Calculations on K3FeF6 (space group R-3) with r2SCAN+U yield a V/N of 16.6 Å³ per atom.